First-principles data

[MACE-MPA-0 (machine-learned potential)] BaPbTi2O6 (P4/mmm): volume = 12.8 A^3/atom
[PET-OMat-S (machine-learned potential)] TaS₂, freestanding sheet (remark: without LO-TO splitting): highest Γ-point phonon frequency = 392 1/cm